| compound | method | remark | log10 of an upper bound on the rate constant in s⁻¹ (300 °C, in 100 Pa of N2) |
|---|---|---|---|
| gas-phase reaction WOF4 → WF4 + O | a collision-limit estimate on r²SCAN-D4//PBE0-D3(BJ) with Lindemann falloff | not checked against measurements; the products need a change of spin | -48.3 |